Simulation summary

| Crystal | System | Theory | Remark | Electron affinity (EA) [eV] |
|---|---|---|---|---|
| In₆TeSSe₄ | atomically thin sheet | HSE06 | doubtful | 3.85 |
| GeNBr | atomically thin sheet | HSE06 | - | 4.64 |